Compound; Symmetry; Case; Method; Minimum Cl-Ti distance [Å]; d(Cl–V_Al) with the vacancy at the nearest ideal Al site [Å]
AlTi2C; P63/mmc; Cl bound to the Ti vacancy, Cl next to 3 Ti, one Al atom moved from its own site to a site of Ti; DFT-r2SCAN; 2.51; 0.48